Simulation summary

HSE gives Co$_2$ZrSi$_2$ [I4/mmm] a density of states within about 0.2 eV of the Fermi level of 0.292 states/eV per atom, a shear modulus (Hill average) of 136.2 GPa, a Young's modulus (Hill average) of 334.8 GPa, an elastic constant C11 of 366.7 GPa, an elastic constant C12 of 129.5 GPa and an elastic constant C13 of 123.5 GPa. GGA-PBEsol gives LaCeCu2Sn2 [P-6m2] a volume of 23 Å³/atom. HSE12s gives CdSnS [P3m1] (biaxial ε$_∥$ = +2.4%, (0001) plane) a computed band gap of 0.0 eV. PET-OMat-S (machine-learned potential) gives W2Mn4GeSi [P4/mmm] an elastic constant C44 of 88.40 GPa, a Poisson's ratio (Hill average) of 0.319, a longitudinal speed of sound in a polycrystal of 5.906 km/s, a transverse speed of sound in a polycrystal of 3.045 km/s and an elastic Debye temperature of 436.6 K. optB88-vdW predicts that TiAgGa [P6$_3$/mmc] has a density of states within about 0.2 eV of the Fermi level of 0.937 states/eV per atom. r²SCAN predicts that SiCP$_2$ [P2$_1$] has a volume of 14 Å³/atom. r²SCAN predicts that CaAu2 [P6/mmm] has a density of states within about 0.2 eV of the Fermi level of 0.285 states/eV per atom, a shear modulus (Hill average) of 16.36 GPa, a Young's modulus (Hill average) of 45.42 GPa, an elastic constant C11 of 132.3 GPa, an elastic constant C12 of 114.5 GPa and an elastic constant C13 of 37.28 GPa. r²SCAN predicts that Fe$_3$CuO [Pm$\bar{3}$m] has a bulk modulus of 118 GPa. GGA-PBEsol predicts that PuIn$_2$ [Fd$\bar{3}$m] has a lowest optical phonon at the zone centre (negative if imaginary) of 41.79 cm⁻¹. WC gives SnZn$_6$S$_7$ [R3m] a computed band gap of 0.2 eV. HSE predicts that Cs2SiS3 [C2/m] (+1% uniaxial strain along [100]) has a computed smallest direct gap of 4.095 eV, an energy relative to the unstrained cell of 0.202 meV/atom and a uniaxial stress, positive in tension of 0.221 GPa. GGA-PBEsol gives Ca2Ag2ZrSe4S [Cm] (on the lattice of Sr2Ag2ZrSe4S) a computed smallest direct gap of 0.562 eV.